Computed values

formula & space group & experimental value & theory & remark & formation enthalpy [eV per atom] \\
\hline
AlB2-type VB$_2$ & P6/mmm, hexagonal & formation enthalpy -203.8 kJ/mol (hexagonal, 298 K) & PBE & - & -0.74 \\
TaNbC$_2$ & P$\bar{6}$m2, hexagonal & - & PBEsol & - & -0.23 \\
BGaP2 & P-4m2 & - & LDA & - & -0.21 \\
CdZnSeTe & R3m, rhombohedral & - & MS2 & doubtful: it includes the strain energy of another functional's geometry & -0.44 \\
H-phase Ti$_2$CS & - & - & PBE & doubtful: it includes the strain energy of another functional's geometry & -1.30 \\
LaRhSi$_3$ & I4mm, tetragonal & - & PBEsol+SOC & doubtful: it includes the strain energy of another functional's geometry & -0.91 \\
CaZn2O3 & I4/mmm & - & r2SCAN & - & -2.05 \\
Cd$_2$SSe & P3m1, trigonal & - & PBEsol & - & -0.58 \\